Computed values

a learned potential, on slabs that it relaxed and DFT didn't predicts that Sn₄Cu₄Y₃ [No. 71] has a Wulff-averaged surface energy from slabs optimized by a machine learning interatomic potential without DFT relaxation of 1.33 J/m2, a percentage area of the dominant form in the equilibrium habit, from slabs optimised with a machine-learned interatomic potential and not DFT of 30 %, a flatness of the Wulff polyhedron based on surface slabs relaxed only with a machine-learned force field of 1.171, an elongation of the equilibrium crystal shape from slabs relaxed with a machine-learned potential rather than DFT of 1.05 and a sphericity Ψ of the Wulff construction from slabs optimized with a machine-learned interatomic potential and not with DFT of 0.95. a learned potential, on slabs that it relaxed and DFT didn't predicts that WSr₂O₅ [No. 62] has a Wulff-averaged surface energy from slabs optimized by a machine learning interatomic potential without DFT relaxation of 0.87 J/m2, a percentage area of the dominant form in the equilibrium habit, from slabs optimised with a machine-learned interatomic potential and not DFT of 38 %, a flatness of the Wulff polyhedron based on surface slabs relaxed only with a machine-learned force field of 1.08, an elongation of the equilibrium crystal shape from slabs relaxed with a machine-learned potential rather than DFT of 1.33 and a sphericity Ψ of the Wulff construction from slabs optimized with a machine-learned interatomic potential and not with DFT of 0.923. a learned potential, on slabs that it relaxed and DFT didn't predicts that cubic FeBaO₃ has a Wulff-averaged surface energy from slabs optimized by a machine learning interatomic potential without DFT relaxation of 0.768 J/m2, a percentage area of the dominant form in the equilibrium habit, from slabs optimised with a machine-learned interatomic potential and not DFT of 100 %, a flatness of the Wulff polyhedron based on surface slabs relaxed only with a machine-learned force field of 1, an elongation of the equilibrium crystal shape from slabs relaxed with a machine-learned potential rather than DFT of 1 and a sphericity Ψ of the Wulff construction from slabs optimized with a machine-learned interatomic potential and not with DFT of 0.95. a learned potential, on slabs that it relaxed and DFT didn't predicts that Zr₃O₂ [No. 167] has a Wulff-averaged surface energy from slabs optimized by a machine learning interatomic potential without DFT relaxation of 1.922 J/m2, a percentage area of the dominant form in the equilibrium habit, from slabs optimised with a machine-learned interatomic potential and not DFT of 53 %, a flatness of the Wulff polyhedron based on surface slabs relaxed only with a machine-learned force field of 1, an elongation of the equilibrium crystal shape from slabs relaxed with a machine-learned potential rather than DFT of 1.08 and a sphericity Ψ of the Wulff construction from slabs optimized with a machine-learned interatomic potential and not with DFT of 0.96. a learned potential, on slabs that it relaxed and DFT didn't predicts that Nb₅Ba₂O₉ [No. 123] has a Wulff-averaged surface energy from slabs optimized by a machine learning interatomic potential without DFT relaxation of 1.61 J/m2, a percentage area of the dominant form in the equilibrium habit, from slabs optimised with a machine-learned interatomic potential and not DFT of 30 %, a flatness of the Wulff polyhedron based on surface slabs relaxed only with a machine-learned force field of 1.187, an elongation of the equilibrium crystal shape from slabs relaxed with a machine-learned potential rather than DFT of 1 and a sphericity Ψ of the Wulff construction from slabs optimized with a machine-learned interatomic potential and not with DFT of 0.90. a learned potential, on slabs that it relaxed and DFT didn't predicts that SrGeP₂O₈ [No. 12] has a Wulff-averaged surface energy from slabs optimized by a machine learning interatomic potential without DFT relaxation of 0.85 J/m2, a percentage area of the dominant form in the equilibrium habit, from slabs optimised with a machine-learned interatomic potential and not DFT of 59 %, a flatness of the Wulff polyhedron based on surface slabs relaxed only with a machine-learned force field of 1.43, an elongation of the equilibrium crystal shape from slabs relaxed with a machine-learned potential rather than DFT of 1.05 and a sphericity Ψ of the Wulff construction from slabs optimized with a machine-learned interatomic potential and not with DFT of 0.835. a learned potential, on slabs that it relaxed and DFT didn't gives InNbS2 [P-6m2] a Wulff-averaged surface energy from slabs optimized by a machine learning interatomic potential without DFT relaxation of 0.85 J/m2, a percentage area of the dominant form in the equilibrium habit, from slabs optimised with a machine-learned interatomic potential and not DFT of 37 %, a flatness of the Wulff polyhedron based on surface slabs relaxed only with a machine-learned force field of 1.964, an elongation of the equilibrium crystal shape from slabs relaxed with a machine-learned potential rather than DFT of 1 and a sphericity Ψ of the Wulff construction from slabs optimized with a machine-learned interatomic potential and not with DFT of 0.88. a learned potential, on slabs that it relaxed and DFT didn't predicts that PtNi₂LaB [No. 74] has a Wulff-averaged surface energy from slabs optimized by a machine learning interatomic potential without DFT relaxation of 1.84 J/m2, a percentage area of the dominant form in the equilibrium habit, from slabs optimised with a machine-learned interatomic potential and not DFT of 35 %, a flatness of the Wulff polyhedron based on surface slabs relaxed only with a machine-learned force field of 1.145, an elongation of the equilibrium crystal shape from slabs relaxed with a machine-learned potential rather than DFT of 1.07 and a sphericity Ψ of the Wulff construction from slabs optimized with a machine-learned interatomic potential and not with DFT of 0.96. a learned potential, on slabs that it relaxed and DFT didn't predicts that Pd₂Nb₅ [No. 69] has a Wulff-averaged surface energy from slabs optimized by a machine learning interatomic potential without DFT relaxation of 2.55 J/m2, a percentage area of the dominant form in the equilibrium habit, from slabs optimised with a machine-learned interatomic potential and not DFT of 34 %, a flatness of the Wulff polyhedron based on surface slabs relaxed only with a machine-learned force field of 1.08, an elongation of the equilibrium crystal shape from slabs relaxed with a machine-learned potential rather than DFT of 1.01 and a sphericity Ψ of the Wulff construction from slabs optimized with a machine-learned interatomic potential and not with DFT of 0.96. a learned potential, on slabs that it relaxed and DFT didn't predicts that CeNiB₂O₆ [No. 148] has a Wulff-averaged surface energy from slabs optimized by a machine learning interatomic potential without DFT relaxation of 1.03 J/m2, a percentage area of the dominant form in the equilibrium habit, from slabs optimised with a machine-learned interatomic potential and not DFT of 62 %, a flatness of the Wulff polyhedron based on surface slabs relaxed only with a machine-learned force field of 1.258, an elongation of the equilibrium crystal shape from slabs relaxed with a machine-learned potential rather than DFT of 1 and a sphericity Ψ of the Wulff construction from slabs optimized with a machine-learned interatomic potential and not with DFT of 0.90. a learned potential, on slabs that it relaxed and DFT didn't predicts that Ba3Co10O17 [R-3m] has a Wulff-averaged surface energy from slabs optimized by a machine learning interatomic potential without DFT relaxation of 1.24 J/m2, a percentage area of the dominant form in the equilibrium habit, from slabs optimised with a machine-learned interatomic potential and not DFT of 31 %, a flatness of the Wulff polyhedron based on surface slabs relaxed only with a machine-learned force field of 1.47, an elongation of the equilibrium crystal shape from slabs relaxed with a machine-learned potential rather than DFT of 1 and a sphericity Ψ of the Wulff construction from slabs optimized with a machine-learned interatomic potential and not with DFT of 0.92. a learned potential, on slabs that it relaxed and DFT didn't gives GaSc₃O₆ [No. 148] a Wulff-averaged surface energy from slabs optimized by a machine learning interatomic potential without DFT relaxation of 1.64 J/m2, a percentage area of the dominant form in the equilibrium habit, from slabs optimised with a machine-learned interatomic potential and not DFT of 40 %, a flatness of the Wulff polyhedron based on surface slabs relaxed only with a machine-learned force field of 1.09, an elongation of the equilibrium crystal shape from slabs relaxed with a machine-learned potential rather than DFT of 1 and a sphericity Ψ of the Wulff construction from slabs optimized with a machine-learned interatomic potential and not with DFT of 0.931. a learned potential, on slabs that it relaxed and DFT didn't predicts that Sr₂CuB₂O₆ [No. 14] has a Wulff-averaged surface energy from slabs optimized by a machine learning interatomic potential without DFT relaxation of 0.97 J/m2, a percentage area of the dominant form in the equilibrium habit, from slabs optimised with a machine-learned interatomic potential and not DFT of 22 %, a flatness of the Wulff polyhedron based on surface slabs relaxed only with a machine-learned force field of 1.14, an elongation of the equilibrium crystal shape from slabs relaxed with a machine-learned potential rather than DFT of 1.2 and a sphericity Ψ of the Wulff construction from slabs optimized with a machine-learned interatomic potential and not with DFT of 0.93. a learned potential, on slabs that it relaxed and DFT didn't gives ScIrAl [Pnma] (face: (1 0 1)) a Wulff-averaged surface energy from slabs optimized by a machine learning interatomic potential without DFT relaxation of 1.97 J/m2, a percentage area of the dominant form in the equilibrium habit, from slabs optimised with a machine-learned interatomic potential and not DFT of 26 %, a flatness of the Wulff polyhedron based on surface slabs relaxed only with a machine-learned force field of 1.06, an elongation of the equilibrium crystal shape from slabs relaxed with a machine-learned potential rather than DFT of 1.02, a sphericity Ψ of the Wulff construction from slabs optimized with a machine-learned interatomic potential and not with DFT of 0.97 and a {101} contribution to the surface area of the equilibrium crystal shape (ECS), from slabs optimized with an ML potential rather than DFT of 11 %. a learned potential, on slabs that it relaxed and DFT didn't predicts that Sb₃Te₂S₂ [No. 12] has a Wulff-averaged surface energy from slabs optimized by a machine learning interatomic potential without DFT relaxation of 0.263 J/m2, a percentage area of the dominant form in the equilibrium habit, from slabs optimised with a machine-learned interatomic potential and not DFT of 17 %, a flatness of the Wulff polyhedron based on surface slabs relaxed only with a machine-learned force field of 1.03, an elongation of the equilibrium crystal shape from slabs relaxed with a machine-learned potential rather than DFT of 1.13 and a sphericity Ψ of the Wulff construction from slabs optimized with a machine-learned interatomic potential and not with DFT of 0.95. a learned potential, on slabs that it relaxed and DFT didn't predicts that Ru₂Ba₃O₇ [No. 139] has a Wulff-averaged surface energy from slabs optimized by a machine learning interatomic potential without DFT relaxation of 0.90 J/m2, a percentage area of the dominant form in the equilibrium habit, from slabs optimised with a machine-learned interatomic potential and not DFT of 51 %, a flatness of the Wulff polyhedron based on surface slabs relaxed only with a machine-learned force field of 1.94, an elongation of the equilibrium crystal shape from slabs relaxed with a machine-learned potential rather than DFT of 1 and a sphericity Ψ of the Wulff construction from slabs optimized with a machine-learned interatomic potential and not with DFT of 0.82. a learned potential, on slabs that it relaxed and DFT didn't predicts that Cu₃RuSc₄ [No. 123] has a Wulff-averaged surface energy from slabs optimized by a machine learning interatomic potential without DFT relaxation of 1.82 J/m2, a percentage area of the dominant form in the equilibrium habit, from slabs optimised with a machine-learned interatomic potential and not DFT of 29 %, a flatness of the Wulff polyhedron based on surface slabs relaxed only with a machine-learned force field of 1.131, an elongation of the equilibrium crystal shape from slabs relaxed with a machine-learned potential rather than DFT of 1 and a sphericity Ψ of the Wulff construction from slabs optimized with a machine-learned interatomic potential and not with DFT of 0.97. a learned potential, on slabs that it relaxed and DFT didn't gives CaMnC₂O₆ [No. 148] (face: (1 0 0)) a Wulff-averaged surface energy from slabs optimized by a machine learning interatomic potential without DFT relaxation of 0.64 J/m2, a percentage area of the dominant form in the equilibrium habit, from slabs optimised with a machine-learned interatomic potential and not DFT of 78 %, a flatness of the Wulff polyhedron based on surface slabs relaxed only with a machine-learned force field of 1.31, an elongation of the equilibrium crystal shape from slabs relaxed with a machine-learned potential rather than DFT of 1, a sphericity Ψ of the Wulff construction from slabs optimized with a machine-learned interatomic potential and not with DFT of 0.86 and a {100} contribution to the surface area of the equilibrium crystal shape (ECS), from slabs optimized with an ML potential rather than DFT of 0.00 %. a learned potential, on slabs that it relaxed and DFT didn't gives WVZr [No. 74] a Wulff-averaged surface energy from slabs optimized by a machine learning interatomic potential without DFT relaxation of 2.924 J/m2, a percentage area of the dominant form in the equilibrium habit, from slabs optimised with a machine-learned interatomic potential and not DFT of 19 %, a flatness of the Wulff polyhedron based on surface slabs relaxed only with a machine-learned force field of 1, an elongation of the equilibrium crystal shape from slabs relaxed with a machine-learned potential rather than DFT of 1.02 and a sphericity Ψ of the Wulff construction from slabs optimized with a machine-learned interatomic potential and not with DFT of 0.98. a learned potential, on slabs that it relaxed and DFT didn't gives AlPtHf [No. 62] a Wulff-averaged surface energy from slabs optimized by a machine learning interatomic potential without DFT relaxation of 2.151 J/m2, a percentage area of the dominant form in the equilibrium habit, from slabs optimised with a machine-learned interatomic potential and not DFT of 30 %, a flatness of the Wulff polyhedron based on surface slabs relaxed only with a machine-learned force field of 1.06, an elongation of the equilibrium crystal shape from slabs relaxed with a machine-learned potential rather than DFT of 1.02 and a sphericity Ψ of the Wulff construction from slabs optimized with a machine-learned interatomic potential and not with DFT of 0.96. a learned potential, on slabs that it relaxed and DFT didn't predicts that Hf2InC MAX phase [P63/mmc] has a Wulff-averaged surface energy from slabs optimized by a machine learning interatomic potential without DFT relaxation of 2.18 J/m2, a percentage area of the dominant form in the equilibrium habit, from slabs optimised with a machine-learned interatomic potential and not DFT of 42 %, a flatness of the Wulff polyhedron based on surface slabs relaxed only with a machine-learned force field of 1, an elongation of the equilibrium crystal shape from slabs relaxed with a machine-learned potential rather than DFT of 1.01 and a sphericity Ψ of the Wulff construction from slabs optimized with a machine-learned interatomic potential and not with DFT of 0.93. a learned potential, on slabs that it relaxed and DFT didn't gives Sc₃YO₆ [No. 206] (face: (2 1 1)) a Wulff-averaged surface energy from slabs optimized by a machine learning interatomic potential without DFT relaxation of 1.23 J/m2, a percentage area of the dominant form in the equilibrium habit, from slabs optimised with a machine-learned interatomic potential and not DFT of 100 %, a flatness of the Wulff polyhedron based on surface slabs relaxed only with a machine-learned force field of 1, an elongation of the equilibrium crystal shape from slabs relaxed with a machine-learned potential rather than DFT of 1, a sphericity Ψ of the Wulff construction from slabs optimized with a machine-learned interatomic potential and not with DFT of 0.846 and a {211} contribution to the surface area of the equilibrium crystal shape (ECS), from slabs optimized with an ML potential rather than DFT of 0.00 %. a learned potential, on slabs that it relaxed and DFT didn't predicts that tetragonal copper cadmium germanium selenide has a Wulff-averaged surface energy from slabs optimized by a machine learning interatomic potential without DFT relaxation of 0.56 J/m2, a percentage area of the dominant form in the equilibrium habit, from slabs optimised with a machine-learned interatomic potential and not DFT of 36 %, a flatness of the Wulff polyhedron based on surface slabs relaxed only with a machine-learned force field of 1.521, an elongation of the equilibrium crystal shape from slabs relaxed with a machine-learned potential rather than DFT of 1 and a sphericity Ψ of the Wulff construction from slabs optimized with a machine-learned interatomic potential and not with DFT of 0.92. a learned potential, on slabs that it relaxed and DFT didn't gives InSiS₃ [No. 162] a Wulff-averaged surface energy from slabs optimized by a machine learning interatomic potential without DFT relaxation of 0.29 J/m2, a percentage area of the dominant form in the equilibrium habit, from slabs optimised with a machine-learned interatomic potential and not DFT of 62 %, a flatness of the Wulff polyhedron based on surface slabs relaxed only with a machine-learned force field of 4.05, an elongation of the equilibrium crystal shape from slabs relaxed with a machine-learned potential rather than DFT of 1 and a sphericity Ψ of the Wulff construction from slabs optimized with a machine-learned interatomic potential and not with DFT of 0.694.